Computed values

Si2 Sn1 in #119; PET-OMat-S (machine-learned potential); energy of formation 0.15 eV/atom